{"formula": "orthorhombic Nb2WMo", "sg": "Cmm2", "xc": "r²SCAN", "cell length a [Å]": 3.215, "cell parameter along the b axis [Å]": 4.569, "c [Å]": 9.131, "mass density [g/cm^3]": 11.53, "average distance from each atom to its closest neighbor [Å]": 2.738}